DFT results

Q: What does a mean-field microkinetic model on optB88-vdW//rev-vdW-DF2 (worse than guessing on published processes) give for thermal ALD of CoSi on Co/Si-terminated CoSi(100) from Co(tmeda)Cl2, then Si2H6 (doses: 10 Pa for 2 s then 100 Pa for 10 s, with 5 s purges, tmeda: tetramethylethylenediamine) (remark: this model missed its lab check; growth from the precursor alone may be false; the precursor already loosens a ligand as it lands; the model has no sink for the precursor's carbon, so any that stays limits growth; some by-products' volatility is assumed; no growth of CoSi; that may be false, as this functional puts deposition too far uphill)?
A: The net Co GPC at 100 °C is 0.034 atoms/nm² and the net Si GPC at 100 °C is 0.067 atoms/nm².